Simulation summary

When an N atom (in C6H18HfN3; bonded to 2 C and Hf; N-C 1.45 Å, N-Hf 2.02 Å) of the adsorbed product of the step N-H* + Hf(NMe2)4 → N-Hf(NMe2)3* + HNMe2 on amorphous Si₃N₄ surface with 4.3 NH₂ and 4.3 NH groups per nm² (surface concentration Γ = 0.86 nm⁻²) is calculated with PBEsol ΔSCF on r²SCAN+rVV10 geometries (remark: its lab check passed, but had no case like this; one small patch, and a learned potential made the glass; the surface is metastable, as it has a lower form; the product may have lower forms), the N 1s core-level binding energy (CLBE, from the surface's pre-adsorption vacuum level, aligned to one measured peak) is 402.37 eV and the XPS chemical shift of N 1s from the substrate component is 1.20 eV.
We ran r²SCAN on HSE06 geometries on oxygen substituting for carbon adjacent to oxygen substituting for carbon in 4H-SiC (4H polytype, charge +1, spin 1/2, on the hexagonal site of C and the hexagonal site of C, about C1 symmetry, nucleus: Si with 4 C at 1.87 to 1.88 Å, 3.01 Å from the atom with the most spin) (remark: this charge is never the stable one) and found that its N↑ − N↓ in the atom's Voronoi cell is 0.029 electrons.
When a P atom (bonded to 2 Si of the surface) of reacted PCl3 (split into P (on Si) and 3 × Cl (on Si)) on bare (100)-oriented silicon surface with asymmetric dimers in a primitive (2×2) pattern (surface concentration Γ = 0.85 nm⁻²) is calculated with r²SCAN ΔSCF on r²SCAN+rVV10 geometries (remark: its lab check passed, but had no case like this; other products may be lower), the P 2p3/2 core-level binding energy (CLBE, from the surface's pre-adsorption vacuum level, aligned to one measured peak) is 133.04 eV.
We ran HSE06 hybrid DFT on interstitial H near the interface of Al2O3 on As-terminated In0.5Ga0.5As(001) (9.2 Å into the In0.5Ga0.5As from interface 1, the upper As-terminated (001) face of In0.5Ga0.5As against Al2O3, bonded to 1 As + 1 In at charge +1, bonded to 1 Ga at charge -1) (remark: one site in one model; this method missed its lab check) and found that its isotropic As-75 hyperfine coupling constant of the atom with the largest spin density, charge state 0 is 392.4 MHz.
We ran r²SCAN+rVV10 on polar orthorhombic (Pca21) Hf0.5Zr0.5O2 with Y on 6.25% of the cation sites and Ta on 6.25% of the cation sites ((001) film at 0% biaxial strain, one quasi-random Hf14Zr14Y2Ta2O64 cell) (remark: not checked against measurements) and found that its orientationally averaged static dielectric constant, clamped cell is 23.5, its out-of-plane static relative permittivity of the film, strain-clamped is 24.3, its mean electronic dielectric constant is 4.90, its clamped static relative permittivity along a (long axis) is 20.5, its ε22^S (static) is 25.6 and its clamped static relative permittivity along the polar axis c is 24.3.
When an N atom (bonded to O, and to 3 Ir of the surface) of intact adsorbed NO on adsorbate-free Ir(111) (surface concentration Γ = 0.98 nm⁻²) is calculated with PBEsol ΔSCF on r²SCAN+rVV10 geometries (remark: not checked against measurements), the work-function-corrected N 1s binding energy shift vs. N with 3 bonded H neighbours in NH₃ vapour (Φ of the adsorbate-free surface added) is 0.89 eV.
When the CoOI + I⁺ dissociation channel of the isolated, rearranged CoOI₂⁺ ion is calculated with ωB97M-V//ωB97X-D3(BJ) (remark: not checked against measurements; includes a large, rough spin-orbit shift), the ΔE_diss(0 K) is 2.72 eV.
When the B20 CoSi(001)/B20 CoSi(001) interface with 15.6 × 10¹⁴ O atoms/cm² (from bottom to top, no twist between close-packed directions) is calculated with LDA + Landauer transport (remark: the same calculation in r2SCAN missed its lab check on sharp joins of pure metals; an idealized interface; sensitive to the cell, as the crystal has few channels; may not be converged; its magnetic state is unsure; a lower structure may exist), the spin-up specific resistance is 168 fΩ m² and the spin-down areal resistance is 271 fΩ m².
We ran r2SCAN meta-GGA on the recoil ejection of TiO from the surface of initially bare TiN(100), then modified (N replaced by 2 O: 2.8 per nm²) (kick along the outward normal to the group TiO as a whole, which has 3 Ti-N and 2 Ti-O bonds to the surface and whose Ti lies 1.64 Å below the highest atom, 0.71 nm² cell at 0 K) and found that its mean length of its Ti-N bonds to the surface (before the kick) is 2.31 Å, its mean length of its Ti-O bonds to the surface (before the kick) is 2.17 Å, its Ti-O bond length within the group (before the kick) is 1.64 Å, its initial net Bader charge of the group is 1.10 e, its Bader effective charge of the struck titanium atom before momentum transfer is 1.99 e and its average QTAIM charge of the N atoms directly bonded to it before the impulse is -1.71 e.
We ran r2SCAN meta-GGA on SiGe (F-43m) with B on 3.7% of the Ge sites (8.7×10²⁰ cm⁻³) (ordered alloy, periodic array of neutral dopants, at the undoped r2SCAN lattice, no spin-orbit coupling) (remark: not checked against measurements) and found that its Fermi level position below the VBM in a rigid-band model of the undoped host with the same number of holes is 0.328 eV and its g(EF) of the undoped host in the rigid-band model at equal hole concentration is 4.3e+21 per eV per cm³.
We ran ωB97X-D3(BJ) on gaseous Si(allyl)H3⁺ (doublet, cation of: (allyl)silane) and found that its shortest center-to-ligand Si-C distance is 2.048 Å, its longest center-to-ligand Si–C distance is 3.424 Å, its Si–H interatomic distance (central atom to ligand) is 1.473 Å, its narrowest H–Si–H angle is 114 deg, its ∠(H–Si–H)_max is 115 deg and its smallest H-Si-allyl angle is 85 degrees.
We ran r²SCAN+rVV10 on rescaled PBEsol geometries on the solute element Ag at the (100)-oriented free surface of Cu [Fm3̄m] (non-reconstructed (9 1̄ 1) slab, steps ∥ [011], 11.4 Å terraces, 7.6 Å of step per Ag atom, E = 0 for Ag occupying a first-layer Cu lattice site at the terrace center) (remark: not checked against measurements) and found that its substitutional site energy at a step-edge Cu position is -0.04 eV, its site energy E_site of an impurity substituting for an outermost-layer Cu atom at the bottom of the step is 0.23 eV, its E_site (solute adatom attached to the step, μ_Cu = E_bulk per atom) is 0.07 eV and its energy of the terrace adatom site, with the extra Cu atom at its bulk chemical potential is 0.50 eV.
When surface decomposition of COOH* to CO₂* + H* on the Al termination of RuAl(100) is calculated with harmonic transition-state theory on RPBE//rev-vdW-DF2, the log10 k_fwd (s⁻¹) at 200 °C is -3.1, the log10 k_fwd (s⁻¹) at 300 °C is -0.4, the log10 k_fwd (s⁻¹) at 400 °C is 1.5 and the log10 of the site-normalized backward rate constant in s⁻¹ at unit coverages, 300 °C is -5.0.
We ran r2SCAN meta-GGA on C2/m β-Ga₂O₃ with 2.5% Al substitution on the Ga sublattice (9.5×10²⁰ dopants/cm³) (periodic array of neutral dopants, site beside 6 O, at the undoped r2SCAN lattice, site symmetry m) (remark: not checked against measurements; another form is close in energy, and other methods may prefer it) and found that its lattice strain along a if the cell were freed is -0.120 %, its lattice strain along b if the cell were freed is -0.137 %, its lattice strain normal to a and b if the cell were freed is -0.089 %, its linear lattice dilation per unit dopant density is -1.21 Å³ and its calculated strain-only band gap change ΔEg on doping is 0.027 eV.
When the reaction W(CH3)6* → W(CH3)5* + CH3* on Si-terminated tetragonal WSi2(112) is calculated with RPBE//rev-vdW-DF2 (remark: this method puts whole depositions too far uphill), the ΔE_rxn (species adsorbed separately) is -1.31 eV.
We ran r²SCAN ΔSCF on S on O's site next to interstitial F in monoclinic HfO2 [P21/c] (charge -1, on the O site with 3 Hf at 2.04 to 2.14 Å, atom: S with 4 Hf at 2.41 to 2.73 Å, 1 F at 2.61 Å and 9 O at 2.61 to 3.06 Å, part of the defect) (remark: such values missed their lab check, which had only other elements) and found that its ΔEB(S 2p) relative to S_O (q = 0) is -0.32 eV, its initial-state S 2p binding-energy shift with respect to the S_O defect with charge 0 is -0.27 eV and its final-state component of the S 2p CLS (vs. S_O with q = 0) is -0.05 eV.